Simulation summary

## zinc-blende silicon carbide, point defect Pd_Si, defects of charge +2, ignoring scattering from mobile carriers
PBEsol (partly with r2SCAN force constants) + T-matrix and Boltzmann transport results
remark: the same calculation in r2SCAN missed its lab check on dopants that give free carriers; the defect's scattering is probably a little low; may not be converged in the phonon mesh; rough, as it's largely extrapolated to long waves; from a small supercell, whose images affect the defect strongly
phonon heat conductivity for 1 × 10²¹ defects per cubic centimeter at room temperature: 62.6 W/(m K)

## wurtzite gallium nitride, point defect O_i, q = -2, defect density 1×10²⁰ cm⁻³, without phonon-carrier scattering
PBEsol (partly with r2SCAN force constants) + T-matrix and Boltzmann transport results
remark: the same calculation in r2SCAN missed its lab check on dopants that give free carriers; the defect's scattering is probably a little low
κL (⊥ c, 300 K): 93.5 W/(m K)
lattice thermal conductivity along the c axis at room temperature: 91.9 W/(m K)

## indium gallium zinc oxide (ZnInGaO4) (space group R3m, rhombohedral), point defect Cr_Ga, orientationally averaged, ordered configuration, 1×10²⁰ cm⁻³ defects in the +1 charge state with 2 unpaired electrons each, without scattering by free carriers
HSE06 (partly with r2SCAN force constants) + T-matrix and Boltzmann transport results
remark: the same calculation in r2SCAN missed its lab check on dopants that give free carriers; the defect's scattering is probably a little low; leaves out scattering by the defect's spin or reorientation; the real, disordered material conducts heat much less well
lattice thermal conductivity at room temperature with defect scattering from force-constant changes only: 24.3 W/(m K)

## wurtzite aluminum nitride, point defect Cr_Al, q = +1, S = 2/2, without phonon–carrier scattering, orientational average
HSE06 (partly with r2SCAN force constants) + T-matrix and Boltzmann transport results
remark: the same calculation in r2SCAN missed its lab check on dopants that give free carriers; the defect's scattering is probably a little low; leaves out scattering by the defect's spin or reorientation
lattice thermal conductivity at room temperature for a defect concentration of 1 × 10¹⁷ cm⁻³: 340 W/(m K)
lattice thermal conductivity (LTC) with 1 × 10^18 defects/cm^3 at room temperature: 337 W/(m K)
κph (T = 300 K, n_def = 1 × 10¹⁹ cm⁻³): 313 W/(m K)
lattice thermal conductivity at room temperature for a defect concentration of 1 × 10²⁰ cm⁻³: 213 W/(m K)
phonon heat conductivity for 1 × 10²¹ defects per cubic centimeter at room temperature: 91.4 W/(m K)

## α-Al2O3 (space group R-3c), W on Al's site, charge +3, no free-carrier scattering, 1e20 defects/cm³, averaged over directions
HSE06 (partly with r2SCAN force constants) + T-matrix and Boltzmann transport results
remark: the same calculation in r2SCAN missed its lab check on dopants that give free carriers; the defect's scattering is probably a little low
lattice thermal conductivity (T = 300 K, boundary mean free path Λb = 20 nm): 9.60 W/(m K)
lattice thermal conductivity (T = 300 K, boundary mean free path Λb = 100 nm): 13.8 W/(m K)
lattice thermal conductivity (T = 300 K, boundary mean free path Λb = 1000 nm): 18.7 W/(m K)

## β-silicon nitride, point defect C_N, site: N 2c (3-fold axis), charge state: -1, 1E20 defects/cc, w/o free-carrier scattering, directional avg.
PBEsol (partly with r2SCAN force constants) + T-matrix and Boltzmann transport results
remark: the same calculation in r2SCAN missed its lab check on dopants that give free carriers; the defect's scattering is probably a little low; the change in the bonds probably reaches beyond the atoms calculated; this method makes the pure crystal's conductivity far too high
lattice thermal conductivity (T = 300 K, boundary mean free path Λb = 20 nm): 21.9 W/(m K)
lattice thermal conductivity (T = 300 K, boundary mean free path Λb = 100 nm): 52.3 W/(m K)
lattice thermal conductivity (T = 300 K, boundary mean free path Λb = 1000 nm): 103 W/(m K)

## α-gallium oxide (space group R-3c, rhombohedral), point defect Hf_Ga, q = +1, defect density 1×10²⁰ cm⁻³, without phonon-carrier scattering
r2SCAN + T-matrix and Boltzmann transport results
remark: this method missed its lab check on dopants that give free carriers; the defect's scattering is probably a little low
κL (⊥ c, 300 K): 13.5 W/(m K)
lattice thermal conductivity along the c axis at room temperature: 14.3 W/(m K)

## C (space group Fd-3m), H on C's site, charge +1, H relaxed off the site, no free-carrier scattering
HSE06 (partly with r2SCAN force constants) + T-matrix and Boltzmann transport results
remark: the same calculation in r2SCAN missed its lab check on dopants that give free carriers; from a small supercell, whose images affect the defect strongly
lattice thermal conductivity at room temperature for a defect concentration of 1 × 10¹⁷ cm⁻³: 2600 W/(m K)
lattice thermal conductivity (LTC) with 1 × 10^18 defects/cm^3 at room temperature: 2460 W/(m K)
κph (T = 300 K, n_def = 1 × 10¹⁹ cm⁻³): 1740 W/(m K)
lattice thermal conductivity at room temperature for a defect concentration of 1 × 10²⁰ cm⁻³: 732 W/(m K)
phonon heat conductivity for 1 × 10²¹ defects per cubic centimeter at room temperature: 260 W/(m K)

## zinc-blende gallium arsenide, point defect Ta_Ga, charge q = 0, 2S = 2, n_def = 1×10²⁰ cm⁻³
r2SCAN + T-matrix and Boltzmann transport results
remark: this method missed its lab check; leaves out scattering by the defect's spin or reorientation
lattice thermal conductivity κL at room temperature in the mass-only approximation for defect scattering: 27.0 W/(m K)
lattice thermal conductivity at room temperature with defect scattering from force-constant changes only: 33.2 W/(m K)